DFT results

We ran PET-MAD-S 1.6 (machine-learned potential) on VNbSiGe (Pmm2) and found that its formation energy from the elements is -0.22 eV per atom. We ran MS-PBEl on TiGa (Pnma) (remark: doubtful: it includes the strain energy of another functional's geometry) and found that its formation energy from the elements is -0.48 eV per atom.